PBEsol gives the (010) surface plane of GeSeSnTe (space group Cm, no. 8) (thickness t = 4.2 Å) an electron affinity (EA) of 3.93 eV. PBE+D3(BJ) gives a sheet of Bi2SeTe2 (space group R-3m, no. 166) (3-layer) an electron affinity (EA) of 4.62 eV. LDA predicts that the (001) surface of monoclinic ZrO2 (space group P21/c) (5.2 Å film) has an electron affinity (EA) of 3.68 eV. Measurements on ZrO2 (phase not stated) find an electron affinity of 2.07 eV. r²SCAN gives a (110) film of InP (about 8 Å thick) an electron affinity (EA) of 3.85 eV. HSE06@PBE predicts that a (100) film of InGaO3 (about 13 Å thick (on the ordered crystal's own axes), with Al for the outermost In) has an electron affinity (EA) of 4.21 eV. PBE predicts that the (010) surface plane of Ga2InP3 (space group Imm2, no. 44) (thickness t = 17.7 Å) has an electron affinity (EA) of 4.31 eV. PBE gives the (10-10) surface plane of GaN3Sc2 (space group P-3m1, no. 164) (thickness t = 5.5 Å) an electron affinity (EA) of 3.32 eV. optB86b-vdW gives a sheet of α-OSn (1 monolayer) an electron affinity (EA) of 2.53 eV. Experiment gives OSn (P4/nmm) an electron affinity of 3.8 eV (printed film about 4 nm thick, UPS). LDA predicts that a sheet of Ge2SeTe (space group P2_1/m, no. 11) (1 monolayer) has an electron affinity (EA) of 3.93 eV. PBEsol predicts that the (0001) surface of hexagonal Gd2O3 (space group P-3m1) (17.5 Å film) has an electron affinity (EA) of 2.85 eV. In experiments on Gd2O3 (Ia-3), the electron affinity is 2.5 eV. HSE06@PBE gives the (001) surface plane of Ge4Si (space group C2/m, no. 12) (hydrogen-terminated film, 5.5 Å thick) an electron affinity (EA) of 2.83 eV. HSE06@PBE predicts that the (11-20) surface plane of alpha-AlLiO2 (thickness t = 8.5 Å) has an electron affinity (EA) of 2.04 eV.